| compound | space group | system | method | remark | mean density of states in a window of roughly ±0.4 eV centred on E$_F$ [states/eV per atom] |
|---|---|---|---|---|---|
| Al$_3$Cu$_6$EuBa$_2$ | No. 12 | - | DFT-r2SCAN | doubtful | 0.874 |
| Cu$_4$RbSe$_3$ | No. 123 | Zn-for-Cu substitution, on 1 of 16 sublattice sites | DFT-r2SCAN | - | 0.406 |
| Ag$_3$SiTe$_4$ | No. 31 | neutral Si vacancy, simulation box of 32 atoms | DFT-PBEsol | - | 0.510 |
| AlTi$_6$As$_2$ | No. 189 | Cd-for-Al substitution, doped with 25% cadmium | r2SCAN+D3(BJ)-ATM+SOC | - | 0.636 |